Computed values

We ran DFT (LDA) on a film, in (001) orientation, of CuAl5 (around 13 Å thick, {111} surface in the parent cubic setting, substitutional Ga on the outermost Al sites) (remark: doubtful) and found that its density of electronic states g(E) within roughly 0.2 eV on either side of the Fermi level is 0.343 states/eV per atom.

When the AuCuIn(001) surface [Cmcm, no. 63] (d_slab = 11.3 Å) is calculated with PBE+D3(BJ), the density of electronic states g(E) within roughly 0.2 eV on either side of the Fermi level is 0.363 states/eV per atom.

We ran DFT-PBEsol on the (11-20) surface of RuRh [R-3m] (6.7 Å film) and found that its density of electronic states g(E) within roughly 0.2 eV on either side of the Fermi level is 1.508 states/eV per atom.

We ran DFT-PBEsol on the HfZr2Ti3N6(100) surface [C2/m, no. 12] (d_slab = 9.3 Å) and found that its density of electronic states g(E) within roughly 0.2 eV on either side of the Fermi level is 0.420 states/eV per atom.

When the AuCu3-type LaBi3(111) surface (d_slab = 11.6 Å) is calculated with DFT-PBE, the density of electronic states g(E) within roughly 0.2 eV on either side of the Fermi level is 0.648 states/eV per atom.

We ran DFT-r2SCAN on the MoGeO4(010) surface [Cmmm, no. 65] (d_slab = 10.1 Å) (remark: not the ground state) and found that its density of electronic states g(E) within roughly 0.2 eV on either side of the Fermi level is 0.252 states/eV per atom, its near-EF spin polarization is 80.74 % and its maximum spin magnetic moment on a single atom is 1.365 μ_B.

We ran DFT (LDA) on a 2D form of vanadium trichloride [R-3, no. 148] (2-layer) and found that its density of electronic states g(E) within roughly 0.2 eV on either side of the Fermi level is 0.978 states/eV per atom, its near-EF spin polarization is 100 % and its maximum spin magnetic moment on a single atom is 1.808 μ_B.

When a (100) film of MgW (about 12 Å thick) is calculated with DFT-PBEsol, the density of electronic states g(E) within roughly 0.2 eV on either side of the Fermi level is 0.795 states/eV per atom.

When a film, in (100) orientation, of TaGa2Al (approximately 8 Å thick, with Sn on the outermost Al sites) is calculated with DFT-PBEsol, the density of electronic states g(E) within roughly 0.2 eV on either side of the Fermi level is 0.366 states/eV per atom.

When the ordered Zr0.5Ti0.5Si(010) surface [Pmc21, no. 26] (d_slab = 15.5 Å) is calculated with RPBE, the density of electronic states g(E) within roughly 0.2 eV on either side of the Fermi level is 0.643 states/eV per atom.

We ran r²SCAN+D4 on the elemental selenium(110) surface [Pbam, no. 55] (d_slab = 18.1 Å) (remark: doubtful) and found that its density of electronic states g(E) within roughly 0.2 eV on either side of the Fermi level is 0.411 states/eV per atom.

We ran DFT-PBE on the (001) surface of Pd [Fm-3m] (11.6 Å film) and found that its density of electronic states g(E) within roughly 0.2 eV on either side of the Fermi level is 2.209 states/eV per atom.

We ran DFT-PBEsol on the TaWO4(100) surface [Cmmm, no. 65] (d_slab = 7.0 Å) and found that its density of electronic states g(E) within roughly 0.2 eV on either side of the Fermi level is 0.676 states/eV per atom.

We ran PW91 on alpha-Sn [Fd-3m] and found that its density of electronic states g(E) within roughly 0.2 eV on either side of the Fermi level is 0.077 states/eV per atom.

We ran rev-vdW-DF2 on the AlB2-type lutetium diboride(11-20) surface (d_slab = 9.6 Å) (remark: doubtful) and found that its density of electronic states g(E) within roughly 0.2 eV on either side of the Fermi level is 0.422 states/eV per atom.

We ran DFT-PBE on the Cs2Rb(010) surface [Fmmm, no. 69] (d_slab = 15.1 Å) (remark: doubtful) and found that its density of electronic states g(E) within roughly 0.2 eV on either side of the Fermi level is 1.059 states/eV per atom.

When the SnSTe(001) surface [F-43m, no. 216] (d_slab = 11.3 Å) is calculated with DFT-PBE, the density of electronic states g(E) within roughly 0.2 eV on either side of the Fermi level is 0.248 states/eV per atom.

We ran DFT-PBEsol on the TiGeSi(001) surface [C2/c, no. 15] (d_slab = 8.6 Å) and found that its density of electronic states g(E) within roughly 0.2 eV on either side of the Fermi level is 0.859 states/eV per atom.

We ran DFT-PBE on a (10-10) film of Ta2GaC (about 8 Å thick (on the ordered crystal's own axes), with Mg for the outermost Ga) and found that its density of electronic states g(E) within roughly 0.2 eV on either side of the Fermi level is 0.565 states/eV per atom.

We ran DFT-PBE on the orthorhombic nickel monosilicide(100) surface [Pnma, no. 62] (d_slab = 10.2 Å) and found that its density of electronic states g(E) within roughly 0.2 eV on either side of the Fermi level is 0.412 states/eV per atom.

When the (010) surface of TiSi [Cmmm] (4.1 Å film) is calculated with DFT-PBE, the density of electronic states g(E) within roughly 0.2 eV on either side of the Fermi level is 0.491 states/eV per atom.

When a (111) film of La3In (about 9 Å thick) is calculated with DFT-PBE, the density of electronic states g(E) within roughly 0.2 eV on either side of the Fermi level is 1.393 states/eV per atom.

We ran AM05 on the (10-10) surface of MnFeTe2 [P-3m1] (3.5 Å film) and found that its density of electronic states g(E) within roughly 0.2 eV on either side of the Fermi level is 1.182 states/eV per atom, its near-EF spin polarization is -49.03 % and its maximum spin magnetic moment on a single atom is 3.783 μ_B.

When the rock-salt indium(III) nitride(001) surface [Fm-3m, no. 225] (d_slab = 9.3 Å) is calculated with PW91 (remark: doubtful), the density of electronic states g(E) within roughly 0.2 eV on either side of the Fermi level is 0.129 states/eV per atom.

We ran PW91 on the face-centered cubic metallic rhodium(001) surface (d_slab = 7.7 Å) and found that its density of electronic states g(E) within roughly 0.2 eV on either side of the Fermi level is 2.069 states/eV per atom.

When a film, in (001) orientation, of AuGa (film thickness ~13 Å) is calculated with DFT-PBEsol, the density of electronic states g(E) within roughly 0.2 eV on either side of the Fermi level is 0.342 states/eV per atom.

We ran DFT-PBE on a sheet of TaSe2 [C2/m] (2 layers) and found that its density of electronic states g(E) within roughly 0.2 eV on either side of the Fermi level is 0.466 states/eV per atom.

We ran DFT-PBE on a film, in (010) orientation, of Ba3Al2Si2 (approximately 10 Å thick, with La on the outermost Ba sites) and found that its density of electronic states g(E) within roughly 0.2 eV on either side of the Fermi level is 0.736 states/eV per atom.

When the IrNiGe2(100) surface [Pmn21, no. 31] (d_slab = 3.6 Å) is calculated with DFT-PBE, the density of electronic states g(E) within roughly 0.2 eV on either side of the Fermi level is 0.735 states/eV per atom.

We ran PBE+rVV10L on TiIn [P4/mmm, no. 123] and found that its density of electronic states g(E) within roughly 0.2 eV on either side of the Fermi level is 0.793 states/eV per atom and its Fermi-surface average of vF is 3.692 10⁵ m/s.

When the RuCoAl2(110) surface [P4/mmm, no. 123] (d_slab = 8.2 Å) is calculated with DFT (LDA), the density of electronic states g(E) within roughly 0.2 eV on either side of the Fermi level is 0.997 states/eV per atom.

When the BeHg2Zn(001) surface [P21, no. 4] (d_slab = 6.3 Å) is calculated with PW91, the density of electronic states g(E) within roughly 0.2 eV on either side of the Fermi level is 0.467 states/eV per atom.